Computed values

Compound  Symmetry  Theory  Work function [eV]
U2C2Se(01-11) surface  #164  r²SCAN+rVV10  3.73